Simulation summary

Compound; System; Theory; Remark; Result
gallium mononitride; Li_Ga defect, charge +1, spin 3/2, about Cs symmetry, nucleus: N with 3 Ga at 1.95 Å and 1 Li at 2.20 Å, with the most spin, mean of 3 alike; HSE06 hybrid DFT; "a lower, rearranged state exists; the ground state is unsure"; "isotropic ¹⁴N hyperfine coupling a 7.92 MHz; axial ¹⁴N hyperfine coupling b (A∥ = a + 2b) 11.0 MHz; quadrupole coupling eQVzz/h of ¹⁴N 4.04 MHz; field-gradient asymmetry η 0.02; net spin on the atom (in its Voronoi cell) 0.716 electrons; net s spin on the atom (in its PAW sphere) 0.018 electrons"
amorphous In-Ga-Zn-O (In:Ga:Zn = 4:2:3); "In atom (bonded to 5 O; 3.55 Å from the defect) at an O vacancy (charge 0; the missing O was bonded to 1 In, 1 Ga and 1 Zn; nearest metals Ga at 1.5 Å, In at 1.7 Å, Zn at 2.3 Å, In at 3.2 Å and Zn at 3.4 Å)"; r2SCAN meta-GGA; "not checked against measurements; a learned potential made the glass; with the core hole its sign may differ"; "initial-state In 1s binding-energy shift (relative to its element's mean in the defect-free film) -0.07 eV; initial-state In 1s binding-energy shift (relative to the same atom without the defect) 0.11 eV"
(101)-oriented α-cristobalite SiO2 with 4.9 single surface silanol groups per square nanometer; etch step (*O)3Si(CF3) + HF(g) → (*O)3SiF + CHF3(g) (HF replacing CF3), supercell cross-section 1.63 nm²; rev-vdW-DF2//r²SCAN+rVV10; not checked against measurements; "adsorption energy before reaction (negative if bound) -0.60 eV; reaction energy (from the separated reactants to the separated products) -1.69 eV; reaction energy (from the separated reactants to the adsorbed products, before desorption) -1.93 eV; desorption energy of the gaseous product 0.24 eV"
electron-impact fragmentation of WF2Cl2 gas into the cation WF2Cl⁺ and the atomic anion Cl⁻; -; B2GP-PLYP-D3(BJ)//ωB97X-D3(BJ); "not checked against measurements; a ground state's spin is unsure"; thermochemical threshold energy at 0 K 8.58 eV